Calculated properties

1. gaseous Ti(SH)4, name: tetrakis(sulfanyl)titanium: binary-encounter-Bethe (BEB) theory on G0W0 levels//ωB97X-D3(BJ) (remark: not checked against measurements) total ionisation cross section σ$_{ion}$ for 10 eV electrons 0.0154 Å², total ionisation cross section σ$_{ion}$ for 12 eV electrons 1.43 Å², total ionisation cross section σ$_{ion}$ for 15 eV electrons 4.69 Å², total ionisation cross section σ$_{ion}$ for 20 eV electrons 9.86 Å², total ionisation cross section σ$_{ion}$ for 30 eV electrons 16.2 Å², total ionisation cross section σ$_{ion}$ for 50 eV electrons 20.4 Å²
2. bare ($\bar{1}$11)-oriented monoclinic HfO$_{2}$ surface, one impact of a neutral 25 eV Ar atom, incident at 30° from the normal, on a line that passes 0.55 Å from Hf 1.2 Å below the top and 1.68 Å from O 0.6 Å below the top, slab at 0 K, at the moment of the greatest force on the projectile: PBEsol on r²SCAN geometries (remark: not checked against measurements; one trajectory, not a mean) potential energy with respect to the substrate at rest and the projectile at infinite separation 18.26 eV
3. adsorbate-free α-Al$_{2}$O$_{3}$(1$\bar{1}$02), ordered monolayer of the amine C10H6F17N (R-NH2 → RNH2*, R = 1H,1H,2H,2H-perfluorodecyl), 2.74 molecules per nm², 2 per cell: optB88-vdW on rev-vdW-DF2 geometries (remark: not checked against measurements) per-molecule reaction energy ΔE$_{r}$ (from the uncoated surface and gaseous reactant, ΔE$_{r}$ < 0 favorable) -2.97 eV
4. germanium-doped wurtzite ZnO (4.17% of the cation sites) with 4.17% compensating cation vacancies, stress-free, one quasi-random Zn44Ge2O48 cell, uniform polarization reversal through the layered hexagonal structure: HSE06 on r²SCAN+rVV10 geometries (remark: not checked against measurements) polarisation switching barrier 102.5 meV per formula unit